Within r²SCAN+rVV10, AgAsSe3 [P21/c, No. 14] is found to have a formation energy of -0.1 eV/atom.
Within r²SCAN+rVV10, Co2Al2S5 [P-3m1, No. 164] is found to have a formation energy of -0.8 eV/atom.
PrZn3MnN4 [P21/m] was studied in DFT-r2SCAN, where its formation energy equals -0.4 eV/atom.
Within DFT-r2SCAN, La3Co2C3 [I4/mmm, No. 139] is found to have a formation energy of -0.1 eV/atom.
Within DFT-PBEsol, UOs3B [Pm-3m] is found to have a formation energy of -0.1 eV/atom.
NbWO5 [C2/c, No. 15] was studied in r²SCAN+U, where its formation energy equals -2.5 eV/atom.
Ru3Bi5 [P21/m, No. 11] was studied in r²SCAN+rVV10, where its formation energy equals 0.1 eV/atom.
ZrNb2Fe4Co [R3m, No. 160] was studied in DFT-r2SCAN, where its formation energy equals -0.1 eV/atom.
Within DFT-r2SCAN, GaHfN2 [P3m1] is found to have a formation energy of -1.2 eV/atom.
Within r²SCAN+rVV10, Rb5K4Pt2C4I5 [C2/m, No. 12] is found to have a formation energy of -0.9 eV/atom.
Within r²SCAN+U, Fe4Mo3O15 [R3, No. 146] is found to have a formation energy of -1.7 eV/atom.
Within r²SCAN+rVV10, Ni2TiTe3 [P21/m, No. 11] is found to have a formation energy of -0.5 eV/atom.